SO₂ on Si(100)-(2×1) where every dimer carries one OH on one atom and one H on the other, the OH always on the same side of the row, coverage 0.85 per nm², reacted: 2 of its O on 1 Si, inserted into a surface bond, and in the surface 1 Si-Si bond opened by HSE06-D3//r²SCAN+rVV10 (remark: not checked against measurements; other products may be lower) → reactive adsorption energy relative to the gas-phase molecule (negative = exothermic) -1.84 eV
neutral Sn atom interacting with a neutral Ta atom in vacuum, lowest electronic state found, head-on collision, vs. center-of-mass energy by scalar-relativistic ωB97M-V (remark: not checked against measurements; lacks spin-orbit coupling, which matters here) → turning-point distance for a collision energy of 1 eV 2.085 Å, turning-point distance for a collision energy of 3 eV 1.978 Å, turning-point distance for a collision energy of 10 eV 1.780 Å, turning-point distance for a collision energy of 30 eV 1.533 Å, turning-point distance for a collision energy of 100 eV 1.242 Å
the reactant complex of the gas-phase oxidative addition Ru(PhEt) + NH3 → RuH(PhEt)(NH2), triplet; PhEt: ethylbenzene by PBE0-D3(BJ)//ωB97X-D3(BJ) (ωB97X-V for some structures) (remark: not checked against measurements) → relative enthalpy at 298 K (vs. separated reactants) -94.0 kJ mol⁻¹
an O vacancy near the interface of Si4O5N2 on Si(001), 3.4 Å into the amorphous Si4O5N2 from interface 2, at a site bonded to 2 Si by HSE06 (remark: one site in one model) → total spin magnetic moment (q = +1) 1 μ_B, d(Si–Si), shortest across the vacancy in the +1 charge state 4.43 Å, Hirshfeld spin on the main spin-bearing atom, Si, q = +1 0.64 μ_B